Calculated properties

VASP (PBEsol with hybrid band edges) gives a solid solution of 17 mol% WSe₂ in WS₂, Nb-doped at a level of 10^20.49 cm⁻³, after growth at 1100 °C with anion share 0.9 (remark: an upper limit) a log10 of the compensating charge per cm³ of 12.
VASP (PBEsol) gives Ge, doped with 10^20.42 cm⁻³ Ga, grown at 700 °C (remark: an upper limit) a log10 of the compensating charge per cm³ of 12.
HSE (25% exact exchange in Si, 33% in Ge) defect energies with mass action gives GeSi alloy (Si content: 45%, Al concentration: 10^17.8/cm³, growth: 600 °C in 10^−1 bar hydrogen, post-growth anneal: 300 °C) (remark: an upper limit) a log10 of the compensating charge per cm³ of 12.
HSE (25% exact exchange, 33% in cubic BN) defect energies in mass action gives BAs:Be (N_Be = 10^17 cm⁻³, T_growth = 900 °C, anion share = 1) (remark: an upper limit) a log10 of the compensating charge per cm³ of 12.